Simulation summary

| Crystal | Case | Method | Remark | Result |
|---|---|---|---|---|
| (110) face of silicon capped with chlorine atoms | reaction H2(g) + Cl* → H* + HCl(g) (exchange with a surface group; the two bonds swap partners) at a surface Si atom, 1.25 nm² surface cell | HSE06-D3(BJ)//r²SCAN+rVV10 | not checked against measurements; includes the strain of a crowded layer | pre-reaction adsorption energy, negative when bound -0.05 eV; net reaction energy including product desorption, from separated reactants to separated products 0.32 eV; energy of the adsorbed products relative to the separated reactants, before desorption 0.07 eV; energy of desorption of the gaseous product 0.24 eV |
| noncrystalline SiO2 surface with 4.1 OH per 100 Å² | etch step (*O)2SiF2 + H2(g) → (*O)SiHF2 + *OH (H2 breaking the Si-O back bond; once the site has reacted with 1 HF), reacting Si: initial d(Si-F) = 1.57, 1.58 Å, d(Si-O) = 1.60, 1.61 Å, 1.61 Å bond broken, 1.45 nm² supercell | rev-vdW-DF2//r²SCAN+rVV10 | not checked against measurements; one patch of a glass that a learned potential made; one site of one small amorphous model; the surface is metastable, as it has a lower form | initial-state adsorption energy Ead (negative for binding) -0.04 eV; ΔE (separated reactants → product) 0.70 eV; reaction energy ΔE at the best site identified (product minus isolated reactants) 0.60 eV |